| compound | symmetry | case | method | remark | ionization potential [eV] |
|---|---|---|---|---|---|
| Al3PAs2 | I-4m2 | (100) surface plane, film thickness 7.9 Å | DFT (LDA) | - | 5.6 |
| Sn2OFBr | Cmme | (110) surface, 5.1 Å film | HISS | - | 6.1 |
| MgCuP | P4/nmm | (001) surface plane, film thickness 12.2 Å | sX-LDA | - | 3.6 |
| SrBeSbH | P3m1 | (11-20) surface plane, film thickness 8.4 Å | DFT-r2SCAN | - | 4.5 |
| CuSO4 | - | neutral Cu vacancy in a sheet, 24-atom host supercell | TM | - | 7.7 |
| Pb4GeTe5 | R-3m | (11-20) surface, 8.9 Å film | DFT-PBEsol | - | 4.7 |
| MnSbSe2Br | Pnma | (001) surface plane, film thickness 12.7 Å | DFT-PBEsol | not the ground state | 4.3 |
| Pb4SnSSe4 | I4/m | (110) surface plane, film thickness 13.5 Å | MS-B86bl | - | 4.3 |
| In2Al3P2As3 | Imm2 | (100) surface, 4.1 Å film | DFT-PBEsol | - | 5.3 |
| SrTiN2 | P4/nmm | (100) surface, 13.5 Å film | HSE12+SOC | - | 4.1 |
| Cd4SnS5 | I4/mmm | (100) surface plane, film thickness 7.7 Å | DFT-r2SCAN | - | 5.1 |
| AgNbSe3 | Cmcm | (100) surface plane, film thickness 6.9 Å | DFT-HSE06 | - | 5.8 |
| ScOCl | - | Cl-site I in a sheet, sublattice concentration 1/8 | DFT-PBEsol | doubtful | 7.1 |
| Ca4AuSnN2 | Amm2 | (110) surface, 5.7 Å film | DFT-PBEsol | - | 2.7 |
| MnPbTeO6 | P312 | (11-20) surface plane, film thickness 7.7 Å | DFT-HSE06 | not the ground state | 7.5 |
| RbK2OsO4 | I-4m2 | (100) surface plane, film thickness 6.3 Å | LDA+SOC | - | 3.2 |